Calculated properties

Fe3Li4Ni3O16Sn2 (Cm, no. 8)
functional: r2SCAN+U
nearest neighbours (Li–O): 1.78 Å
nearest neighbours (Ni–O): 1.86 Å
nearest neighbours (Fe–O): 1.87 Å
nearest neighbours (Sn–O): 2.02 Å

Ca2Ge2Pd (C2/m, no. 12)
functional: r²SCAN
nearest neighbours (Pd–Ge): 2.54 Å
nearest neighbours (Ge–Ge): 2.55 Å
nearest neighbours (Ca–Ge): 3.07 Å

BLi5Se4 (Pmmn, no. 59)
functional: r²SCAN
nearest neighbours (B–Se): 2.10 Å
nearest neighbours (Li–Se): 2.54 Å

Al8Sc3Ta (R3m, no. 160)
functional: r²SCAN
nearest neighbours (Al–Al): 2.60 Å
nearest neighbours (Sc–Al): 3.03 Å
nearest neighbours (Ta–Al): 3.05 Å

Cl6Cs2RbZr (R-3m, no. 166)
functional: r2SCAN+rVV10
nearest neighbours (Zr–Cl): 2.54 Å
nearest neighbours (Rb–Cl): 3.04 Å
nearest neighbours (Cs–Cl): 3.77 Å

N8Na4NbPa3 (R-3m, no. 166)
functional: r²SCAN
nearest neighbours (Nb–N): 2.18 Å
nearest neighbours (Pa–N): 2.27 Å
nearest neighbours (Na–N): 2.63 Å

Bi3LaMg3 (P6_3/m, no. 176)
functional: r2SCAN+rVV10
nearest neighbours (Mg–Bi): 2.85 Å
nearest neighbours (La–Bi): 3.44 Å

Al8Hf3Nb (R3m, no. 160)
functional: r²SCAN
nearest neighbours (Al–Al): 2.60 Å
nearest neighbours (Hf–Al): 3.03 Å
nearest neighbours (Nb–Al): 3.05 Å